First-principles data

Within DFT-r2SCAN, the $\mathrm{Mg_{Si}}$–$\mathrm{Cu_{i}}$ center in α-quartz SiO$_2$ (space group #154) (charge state -1) (remark: such values missed their lab check) is found to have an initial-state Si 2p core-level binding energy shift relative to the pristine crystal for an atom 4.2 Å from the defect center of -0.08 eV.

Within DFT-r2SCAN, Au on Si's site in beta-Si3N4 (space group P63/m) (charge -3) (remark: such values missed their lab check; the frozen core may make Si's shifts 10 to 20% too large) is found to have an initial-state Si 2p core-level binding energy shift relative to the pristine crystal for an atom 2.5 Å from the defect center of -1.67 eV, an initial-state Si 2p core-level binding energy shift relative to the pristine crystal for an atom 2.7 Å from the defect center of -1.75 eV, an initial-state Si 2p core-level binding energy shift relative to the pristine crystal for an atom 2.8 Å from the defect center of -1.78 eV, an initial-state Si 2p core-level binding energy shift relative to the pristine crystal for an atom 3.1 Å from the defect center of -1.93 eV, an initial-state Si 2p core-level binding energy shift relative to the pristine crystal for an atom 3.2 Å from the defect center of -1.91 eV and an initial-state Si 2p core-level binding energy shift relative to the pristine crystal for an atom 3.3 Å from the defect center of -1.97 eV.